{"compound": "Fe2Ir", "space_group": "I4/mmm, No. 139", "method": "r2SCAN", "formation energy [eV per atom]": -0.17}
{"compound": "Ti4CrBeTe2", "space_group": "I4/mcm, No. 140", "method": "r2SCAN", "formation energy [eV per atom]": -0.35}